Ga6N4PAs (P3m1) by PBEsol -> lowest ω_opt(Γ) (< 0 if imaginary) 43.78 cm-1
W2IrPt (P4/mmm) by HSE06 -> lowest ω_opt(Γ) (< 0 if imaginary) 92.78 cm-1
GaAsS4 (I-4), 4.5 GPa by r2SCAN -> lowest ω_opt(Γ) (< 0 if imaginary) 107.1 cm-1, mean clamped-ion dielectric constant 6.466, n_avg (long-wavelength limit, mean over directions) 2.543, birefringence Δn (ne − no) 0.114
Mg2Zr2Cd (I4/mmm) by WC -> lowest ω_opt(Γ) (< 0 if imaginary) 99.83 cm-1
AgHSe (Aem2), +1% biaxial strain in the (100) plane by HSE06+D3(BJ) (remark: doubtful: it relaxed to a cell whose proportions differ from the given one's by over 8%) -> lowest ω_opt(Γ) (< 0 if imaginary) 42.76 cm-1
ScRh2NiB (P4/mmm), +3% (110) biaxial strain, out-of-plane dimension fixed by MACE-MPA-0 (machine-learned potential) -> lowest ω_opt(Γ) (< 0 if imaginary) 68.74 cm-1
Y6Pd2LiZn3 (I4mm), in the Y6Pd2LiAg3 lattice by MACE-MPA-0 (machine-learned potential) -> lowest ω_opt(Γ) (< 0 if imaginary) 50.20 cm-1
YNiHgSi2 (I-4m2) by PBEsol -> lowest ω_opt(Γ) (< 0 if imaginary) 82.56 cm-1
Ca2SnSe3 (P-3m1) by PBEsol -> lowest ω_opt(Γ) (< 0 if imaginary) 62.91 cm-1
tin monotelluride (Pnma), -3% (100) biaxial strain, out-of-plane dimension fixed by rVV10 -> lowest ω_opt(Γ) (< 0 if imaginary) 15.08 cm-1
PbZnSnTe3 (Imm2), in the PbCdSnTe3 lattice by r2SCAN -> lowest ω_opt(Γ) (< 0 if imaginary) -101.9 cm-1
YSc2In2N5 (Imm2) by PET-OMat-S (machine-learned potential) -> lowest ω_opt(Γ) (< 0 if imaginary) 97.25 cm-1, average κL at room temperature 6.070 W/mK, orientation-averaged phonon thermal conductivity at room temperature for isotopically pure material 6.072 W/mK
Ca2AgIn (P4/mmm) by PET-OMat-S (machine-learned potential) -> lowest ω_opt(Γ) (< 0 if imaginary) 69.43 cm-1
Y4LiZn (P4/mmm) by r2SCAN -> lowest ω_opt(Γ) (< 0 if imaginary) 70.26 cm-1
ditantalum silicide (I4/mcm) by PET-OMAD-S (machine-learned potential) -> lowest ω_opt(Γ) (< 0 if imaginary) 97.12 cm-1
Zn2SnSiO6 (R3) by PBEsol -> lowest ω_opt(Γ) (< 0 if imaginary) 110.1 cm-1, mean clamped-ion dielectric constant 4.511, n_avg (long-wavelength limit, mean over directions) 2.124, birefringence Δn (ne − no) -0.032